formula	symmetry	case	functional	remark	result
C_O accompanied by added H near the interface of an a-SiO2 layer on a-InGaZnO4 (model #2)	-	distance from interface 1 into the amorphous SiO2: 1.7 Å	r2SCAN meta-GGA	one site in one model; the passivant doesn't stay bonded at the defect; a nearby site is lower; a lower state of another sort isn't counted; includes a wider rearrangement of the stack; an unsure charge correction; the same calculation in HSE06 missed its lab check	transition level above valence band of amorphous InGaZnO4 (+5/+4) 0.57 eV
transition state in the aqueous cleavage of the Ga-O bond of Ga(OH)2(H2O)-OZn(OH)(H2O)2 (a cluster model of an oxide of In, Ga, Zn or Sn, such as IGZO or ITO) by acid hydrolysis with H3O⁺	-	3 further explicit waters, etchant at 1 mol/L, hydrolysis; at this point: Ga-O forms, Ga-O breaks and H transfer	B3LYP-D4/C-PCM	-	Ga-O distance (bond to the leaving group) 2.476 Å; magnitude of the imaginary frequency 161 cm-1; Ga-O distance (forming bond) 2.000 Å; angle between the forming bond and the bond to the leaving group 64 degrees
initially bare 4H-SiC(11-20), after adsorbing 7.5 O per nm²	-	removal of one surface atom as CO2(g), 1.07 nm² cell	RPBE//r2SCAN+rVV10	not checked against measurements; a rebuilt layer, which a real surface needn't reach; an upper bound	removal energy (at the easiest site found, with any ligands taken from the surface) 3.43 eV
GaN(0001) with 0.75 ML Cl (three per four top-layer Ga atoms)	-	one impact of a neutral 25 eV Xe atom, incident along the surface normal, on a trajectory passing 1.42 Å from the Cl atom 1.8 Å above the top and 0.16 Å from the Ga atom 0.1 Å below the top, substrate at 0 K, at the moment of maximum force on the projectile	r2SCAN molecular dynamics	one trajectory, not a mean	force on the projectile 14.9 eV/Å; distance from the projectile to the nearest Ga atom 2.06 Å; depth of the projectile (below the host's highest atom, negative above it) -1.49 Å; kinetic energy of the projectile 4.36 eV
Eu:HfO2 in the antipolar Pbca phase, 6.25 cation% Eu, with compensating V_O on 1.56% of O sites	-	cell and ions relaxed to zero stress, single Hf30Eu2O63 SQS cell	r2SCAN meta-GGA	not checked against measurements	energy relative to the polar Pca21 phase -12.4 meV per formula unit
antimony replacing one tantalum atom 0.9 Å below the nitrogen-terminated (10-11) face of ε-phase TaN	-	antimony relaxes away from the ideal site	rev-vdW-DF2	metastable, as a structure with a displaced host atom lies lower	height of Sb above the clean surface's top atoms 0.70 Å; displacement of Sb from the lattice site 1.85 Å; distance from Sb to the nearest N 2.13 Å; distance from Sb to the nearest Ta 2.94 Å; Bader charge of Sb 0.59 e; largest displacement of a host atom 0.27 Å
the gas-phase protolysis TiH(CH3)Cp2 + H2 → TiH2Cp2 + CH4	-	-	PBE0-D3(BJ)//ωB97X-D3(BJ)	the same calculation in ωB97M-V missed its lab check on activation energies; part of the path wasn't followed, so the barrier may be higher	activation enthalpy at 298 K (from separated reactants, singlet path) 19.6 kJ/mol
amorphous Ga-Zn-O with Ga:Zn = 2:1	-	O atom (bonded to 2 Ga and 1 Zn; 1.56 Å from the defect) at interstitial H (charge -1; as a hydroxyl; nearest metals Ga at 2.3 Å, Zn at 2.4 Å, Ga at 2.5 Å, Ga at 2.5 Å and Zn at 2.7 Å)	r2SCAN meta-GGA	such values missed their lab check; a learned potential made the glass; metals trap two of the electrons; includes a lasting rearrangement of the glass; the sign means little, as η is near 1	quadrupole coupling C_Q of ¹⁷O -3.66 MHz; field-gradient asymmetry η 0.95
second transition state in the aqueous cleavage of the Si-Si bond of SiH-Si at a corner of a ten-atom cage cut from silicon and capped with H, as on a (111) face (a cluster model of silicon) by water (helped by H3PO4)	-	3 further explicit waters, etchant at 1 mol/L, associative path; at this point: Si-Si breaks	B3LYP-D4/C-PCM	-	Si-Si distance (bond to the leaving group) 3.106 Å; magnitude of the imaginary frequency 56 cm-1
pre-reactive complex for the protonolysis reaction HfCl2F2 + HF → HfClF3 + HCl in the gas phase	-	multiplicity = 1	ωB97X-D3(BJ)	-	Hf-Cl distance (bond that the reaction breaks) 2.39 Å; Hf-Cl Mayer bond order (bond that the reaction breaks) 0.93; H-F distance (bond that the reaction breaks) 0.95 Å; H-F Mayer bond order (bond that the reaction breaks) 0.89; Hf-F distance (bond that the reaction forms) 2.44 Å; Hf-F Mayer bond order (bond that the reaction forms) 0.21
the reaction Mo((CH3)3CN)2(N(CH3)2)2(g) + 2 SiH3N(CH3)2(g) → MoSi2(s) + 2 CH3C(CH2)CH3(g) + 2 CH3NCH2(g) + 4 HCN(g) + 9 H2(g)	-	-	RPBE//rev-vdW-DF2	this method missed its lab check, putting depositions too far uphill	electronic reaction energy 8.15 eV; reaction free energy with each gas at 1 bar (200 °C) -2.86 eV; reaction free energy with each gas at 1 bar (300 °C) -4.75 eV; reaction free energy with each gas at 1 bar (400 °C) -6.66 eV
hydroxylated (-111) facet of m-ZrO2 bearing 2.3 terminal and 2.3 bridging OH groups plus 2.3 adsorbed H2O per nm²	-	surface Zr atom (bonded to 6 O and H; 2.0 Å below the adsorbate-free surface's top heavy atom) beside the adsorbed product of the step O-H* + SiH3(NiPr2) → O-SiH3* + HNiPr2, adsorption density 0.75 nm⁻²	HSE06 ΔSCF on r2SCAN+rVV10 geometries	its lab check passed, but had no case like this; the product may have lower forms; less sure for a transition metal in a compound	core-level Zr 3d5/2 binding-energy shift (relative to the substrate's own line) 0.23 eV
bare Co(0001) surface	-	ordered monolayer of the thiol C12H26S (R-SH → RS* + ½ H2, R = dodecyl), grafting density 4.76 molecules/nm², 1 per simulation cell	optB88-vdW on rev-vdW-DF2 geometries	this kind of calculation missed its lab check; such changes were mostly too negative; noisy by about 0.05 eV	change in work function on coating -1.88 eV
sapphire (Al2O3)	-	Cu–Ca complex (Cu(i)–Ca(Al)), charge +2, spin 1, about C1 symmetry, nucleus: O with 1 Cu at 1.92 Å and 4 Al at 1.95 to 2.11 Å, 1.92 Å from the atom with the most spin	r2SCAN on HSE06 geometries	in a test radical the isotropic part was over 25% off the all-electron value	isotropic ¹⁷O hyperfine coupling a -22.3 MHz; axial ¹⁷O hyperfine coupling b (A∥ = a + 2b) -15.3 MHz
amorphous In-Ga-O with In:Ga = 1:1	-	Ga atom (with a share of the trapped electrons; neighbours O at 1.91, 1.93 and 1.94 Å; nearest metal Ga at 2.45 Å; 1.86 Å from the defect) at an O vacancy (charge 0; the missing O was bonded to 3 Ga; nearest metals Ga at 1.4 Å, Ga at 1.9 Å, Ga at 2.3 Å, In at 3.4 Å and Ga at 3.7 Å)	r2SCAN ΔSCF	not checked against measurements; a learned potential made the glass	core-level Ga 2p binding-energy shift (relative to its element's mean in the defect-free film) -0.46 eV
amorphous Ga-Zn-O with Ga:Zn = 1:5	-	Zn atom (bonded to 4 O; 3.94 Å from the defect) at an O vacancy holding one H (charge +1; as H on metal; the missing O was bonded to 1 Ga and 2 Zn; nearest metals Ga at 1.7 Å, Zn at 1.9 Å, Zn at 2.1 Å, Ga at 3.2 Å and Zn at 3.2 Å)	r2SCAN meta-GGA	not checked against measurements; a learned potential made the glass; without the cell's charged background, about 0.2 eV higher per unit of positive charge; with the core hole its sign may differ	initial-state Zn 1s binding-energy shift (relative to its element's mean in the defect-free film) 0.05 eV; initial-state Zn 1s binding-energy shift (relative to the same atom without the defect) 0.15 eV
Zn-substituted polar orthorhombic ZrO2 with Zn on 3.12% of cation sites and 1.56% of the O sites vacant to compensate it	-	Zr31ZnO63 SQS supercell, one configuration, matched to the polar phase's (111) plane at 0% biaxial strain, own lowest-energy orientation	HSE06 on r2SCAN+rVV10 geometries	not checked against measurements	calculated band gap (counting any defect levels) 5.04 eV
amorphous In-Ga-O with In:Ga = 2:1	-	O atom (bonded to 3 In and 1 Ga; 2.57 Å from the defect) at an O vacancy with one H 2.8 Å away (charge -1; as H on metal; the missing O was bonded to 2 In and 2 Ga; the metals nearest to the vacant site are In at 1.8 Å, Ga at 1.9 Å, In at 2.2 Å, Ga at 2.5 Å and Ga at 3.6 Å)	LAK on r2SCAN geometries	such values missed their lab check; a learned potential made the glass; metals trap two of the electrons, and in HSE06 such forms are almost never as stable as charge +1; includes a lasting rearrangement of the glass	quadrupole coupling C_Q of ¹⁷O -2.87 MHz
second transition state in the aqueous oxidation of the Si-Ge bond of Si(GeH3)2(OH)-GeH3 (a cluster model of SiGe) by H2O2 with F⁻	-	3 further explicit waters, etchant at 1 mol/L, its parts already together, multistep oxidation; at this point: Ge-O forms, Si-Ge breaks, O-O breaks and H transfer	ωB97M-V/SMD//B3LYP-D4	-	Si-Ge Wiberg bond order (bond to the leaving group) 0.72; intrinsic atomic orbital charge on the central Si 0.92 e; intrinsic atomic orbital charge on the leaving Ge 0.15 e
cubic ZnSe	-	Se-site C, N_defect = 1e20 cm^-3, charge state -2, free-carrier scattering omitted	r2SCAN + T-matrix and Boltzmann transport	this method missed its lab check on dopants that give free carriers; the defect's scattering is probably a little low	mean phonon-defect scattering rate (0.5 THz) 0.043 ns⁻¹; mean phonon-defect scattering rate (1 THz) 0.74 ns⁻¹; mean phonon-defect scattering rate (1.5 THz) 5.3 ns⁻¹; mean phonon-defect scattering rate (2 THz) 52 ns⁻¹; mean phonon-defect scattering rate (3 THz) 110 ns⁻¹
bare tetragonal SrTiO3(001), TiO2-ended	-	ordered monolayer of the amine C8H19N (R-NH2 → RNH2*, R = octyl)	rev-vdW-DF2	this kind of calculation missed its lab check	packing density with the lowest energy per molecule (out of 3.3 and 4.95) 3.30 molecules/nm²
reaction of the HF2⁻ anion with Y(OH)2(H2O)–OY(OH)2(H2O) (model compound for Y2O3) that cleaves the Y–O linkage in water	-	extra explicit waters: 3, etchant: 1 M, path: new group binds to the metal first	ωB97M-V/SMD//B3LYP-D4	this method missed its lab check; includes the metal's uptake of water; the metal may hold too few waters; forms with a further bridge, which can be much lower, were left out	electronic energy of the reactant complex relative to the separated reactants -185.4 kJ/mol
B2 Ti1	No. 191	interstitial C (C(i)) diffusion, [001] direction, where diffusivity is lowest	PBEsol + harmonic transition-state theory on rescaled r2SCAN geometries and vibrations	not checked against measurements; one hop wasn't confirmed by a DFT saddle, so a barrier may be higher; most of the impurity would be trapped at vacancies, so a measured diffusivity would be lower; reaching this path from the most stable site may cost more	log10 of the diffusivity in m²/s (100 °C) -17.5; log10 of the diffusivity in m²/s (400 °C) -12.4; log10 of the diffusivity in m²/s (800 °C) -10.1; activation energy of diffusion (Arrhenius slope at 400 °C) 0.85 eV; log10 of the diffusion prefactor D0 in m²/s (400 °C) -6.0
C_i at the C54-TiSi2(001)/TiN(111) CSL interface (N-terminated TiN)	-	most stable site, solute coverage 1 atom/1.38 nm², coincidence of 7:19 surface cells, twist angle 4.2°, in-plane strain in TiN of -3.1% and -3.6%, axes ordered a < b < c	r2SCAN meta-GGA	an idealized interface, with no sites tried inside the TiN	shortest C-Si distance from the solute 1.83 Å; shortest C-Ti distance from the solute 2.32 Å; Bader charge of the C solute -2.68 e; Voronoi volume of the C solute 10.9 Å³